Computed values

Cu2CdGeTe4 in I-42m, Au substituting for Cu, 1 in 8
functional: hybrid DFT (HSE06)
remark: doubtful: it includes the strain energy of another functional's geometry
substitution energy E$_{sub}$: 0.43 eV

orthorhombic Ti$_3$Nb$_{13}$ in Amm2, No. 38, Hf at the Ti position (Hf$_{\mathrm{Ti}}$) (next to 12 Nb and 2 Ti), 1 of 6 replaced
functional: hybrid DFT (HSE06)
remark: doubtful: it includes the strain energy of another functional's geometry
substitution energy E$_{sub}$: 0.04 eV

ordered In0.25Ga0.25Al0.5P in I-4, #82, Si substituting for Al (SiAl) (site 2 of 2), on 1 of 10 sublattice sites
functional: PET-OMat-S (machine-learned potential)
substitution energy E$_{sub}$: 1.15 eV

CsCaInBr6 in P312, K substituting for Cs, 1 in 6
functional: PET-OMat-S (machine-learned potential)
substitution energy E$_{sub}$: 0.33 eV

Cu3AsS4 in I-42m, Ni substituting for Cu (site 1 of 2), 1 in 15
functional: hybrid DFT (HSE06)
substitution energy E$_{sub}$: 0.77 eV

orthorhombic MnFe$_3$B$_4$ in Pmm2, No. 25, Ru at the Fe position (Ru$_{\mathrm{Fe}}$) (site 3 of 3), 1 of 12 replaced
functional: DFT (PBEsol)
substitution energy E$_{sub}$: 0.72 eV

tetragonal CaPb$_4$S$_5$ in I4/m, No. 87, Ga at the Pb position (Ga$_{\mathrm{Pb}}$), 1 of 12 replaced
functional: hybrid DFT (HSE06)
remark: doubtful: it includes the strain energy of another functional's geometry
substitution energy E$_{sub}$: 1.14 eV

monoclinic Ta$_3$WCu$_4$Al$_4$ in Cm, No. 8, Ti at the Ta position (Ti$_{\mathrm{Ta}}$) (next to 7 Al, 5 Cu, 1 Ta and 3 W), 1 of 9 replaced
functional: optPBE-vdW
remark: doubtful: it includes the strain energy of another functional's geometry
substitution energy E$_{sub}$: -0.06 eV

β-WP$_2$, Al at the W position (Al$_{\mathrm{W}}$), 1 of 12 replaced
functional: r²SCAN+SOC
remark: doubtful: it includes the strain energy of another functional's geometry
substitution energy E$_{sub}$: 1.90 eV

tetragonal ordered Cd$_{0.25}$Hg$_{0.75}$Se in I$\bar{4}$2m, No. 121, As at the Se position (As$_{\mathrm{Se}}$), 1 of 16 replaced
functional: r²SCAN+rVV10
remark: doubtful: it includes the strain energy of another functional's geometry
substitution energy E$_{sub}$: 1.42 eV

rhombohedral Ba$_2$BiTaO$_6$ in R$\bar{3}$, No. 148, W at the Ba position (W$_{\mathrm{Ba}}$), 1 of 6 replaced
functional: r²SCAN+D3(BJ)
substitution energy E$_{sub}$: 7.31 eV

β-Nb$_2$C in P$\bar{3}$1m, No. 162, Bi at the Nb position (Bi$_{\mathrm{Nb}}$), 1 of 18 replaced
functional: DFT (r2SCAN)
substitution energy E$_{sub}$: 4.67 eV

orthorhombic Ba$_2$Au$_5$Ag$_5$ in Pmmm, No. 47, Cs at the Ba position (Cs$_{\mathrm{Ba}}$) (next to 12 Ag and 6 Au), 1 of 4 replaced
functional: r²SCAN+SOC
remark: doubtful: it includes the strain energy of another functional's geometry
substitution energy E$_{sub}$: 1.83 eV

Cd3Hg3Se2Te4 in P1, As substituting for Te (4-fold site), 1 in 8
functional: hybrid DFT (HSE06)
remark: doubtful: it includes the strain energy of another functional's geometry
substitution energy E$_{sub}$: 1.49 eV

orthorhombic NbW$_3$S$_2$Se$_6$ in Imm2, No. 44, Ga at the W position (Ga$_{\mathrm{W}}$) (next to 6 Se), 1 of 6 replaced
functional: rVV10
substitution energy E$_{sub}$: 3.19 eV

tetragonal AgZn$_2$InTe$_4$ in I$\bar{4}$2m, No. 121, Cd at the In position (Cd$_{\mathrm{In}}$), 1 of 4 replaced
functional: hybrid DFT (HSE06)
substitution energy E$_{sub}$: 0.79 eV

tetragonal YNb$_2$Al$_4$ in I4/mmm, No. 139, W at the Nb position (W$_{\mathrm{Nb}}$), 1 of 8 replaced
functional: DFT (PBEsol)
substitution energy E$_{sub}$: 0.41 eV

hexagonal Ba$_2$Sr$_3$Ga$_5$Sn in P$\bar{6}$m2, No. 187, As at the Sn position (As$_{\mathrm{Sn}}$), 1 of 4 replaced
functional: DFT (PBEsol)
remark: doubtful
substitution energy E$_{sub}$: -0.51 eV

cubic PdBiS in P2$_1$3, No. 198, Br at the S position (Br$_{\mathrm{S}}$), 1 of 8 replaced
functional: PET-OMat-S (machine-learned potential)
substitution energy E$_{sub}$: 0.23 eV

tetragonal Hf$_3$Ge$_2$ in P4/mbm, No. 127, Ru at the Ge position (Ru$_{\mathrm{Ge}}$), 1 of 12 replaced
functional: rev-vdW-DF2
remark: doubtful: it includes the strain energy of another functional's geometry
substitution energy E$_{sub}$: 1.12 eV

InAl5P4Sb2 in P1, As substituting for P (site 2 of 4), 1 in 12
functional: DFT (r2SCAN)
substitution energy E$_{sub}$: 0.09 eV

tetragonal Y$_8$AuGe$_5$ in I$\bar{4}$, No. 82, As at the Ge position (As$_{\mathrm{Ge}}$) (site 1 of 2), 1 of 10 replaced
functional: OFR2
remark: doubtful: it includes the strain energy of another functional's geometry
substitution energy E$_{sub}$: -1.22 eV

orthorhombic YRhAuAg in Pmmm, No. 47, Cd at the Ag position (Cd$_{\mathrm{Ag}}$), 1 of 8 replaced
functional: r²SCAN-L
remark: doubtful: it includes the strain energy of another functional's geometry
substitution energy E$_{sub}$: 0.24 eV

tetragonal Mn$_2$FeCoN$_4$ in I$\bar{4}$, No. 82, Cu at the Co position (Cu$_{\mathrm{Co}}$), 1 of 4 replaced
functional: DFT (PBEsol)
substitution energy E$_{sub}$: 1.00 eV

tetragonal ZrNi$_2$Si$_2$ in I4/mmm, No. 139, Sn at the Si position (Sn$_{\mathrm{Si}}$), 1 of 10 replaced
functional: optB86b-vdW
remark: doubtful: it includes the strain energy of another functional's geometry
substitution energy E$_{sub}$: 1.83 eV

cubic TiFe$_2$Ir in F$\bar{4}$3m, No. 216, Ru at the Ir position (Ru$_{\mathrm{Ir}}$), 1 of 8 replaced
functional: DFT (r2SCAN)
remark: doubtful
substitution energy E$_{sub}$: 0.67 eV

tetragonal BeHgS$_2$ in I$\bar{4}$2d, No. 122, Zn at the Be position (Zn$_{\mathrm{Be}}$), 1 of 8 replaced
functional: DFT (r2SCAN)
substitution energy E$_{sub}$: 0.51 eV

cubic BeTe in F$\bar{4}$3m, No. 216, Cl at the Te position (Cl$_{\mathrm{Te}}$), 1 of 27 replaced
functional: DFT (PBEsol)
remark: doubtful
substitution energy E$_{sub}$: 1.09 eV

tetragonal YC$_2$ in I4/mmm, No. 139, La at the Y position (La$_{\mathrm{Y}}$), 1 of 8 replaced
functional: DFT (r2SCAN)
substitution energy E$_{sub}$: 0.43 eV

delafossite CuAlO$_2$ in R$\bar{3}$m, No. 166, Ga at the Al position (Ga$_{\mathrm{Al}}$), 1 of 7 replaced
functional: DFT (r2SCAN)
substitution energy E$_{sub}$: 3.21 eV

cubic RuCoGaGe in F$\bar{4}$3m, No. 216, Hg at the Ga position (Hg$_{\mathrm{Ga}}$), 1 of 8 replaced
functional: DFT (r2SCAN)
substitution energy E$_{sub}$: 2.14 eV

rhombohedral TaS$_2$ in R$\bar{3}$m, No. 166, In at the Ta position (In$_{\mathrm{Ta}}$), 1 of 8 replaced
functional: optB88-vdW
remark: doubtful: it includes the strain energy of another functional's geometry
substitution energy E$_{sub}$: 2.76 eV